Calculated properties

Compound	Case	Method	Remark	Hirshfeld-partitioned spin magnetization on Nb [μ_B]	Spin moment of the whole cell (N↑ − N↓) [μ_B]
isolated Nb atom on substrate-free 1T-HfS<sub>2</sub> single layer with a cross-layer S vacancy pair on nearest-neighbour top and bottom sites	at the transition state for passing through	r2SCAN+rVV10	the spin state depends on the k-mesh	0.10	1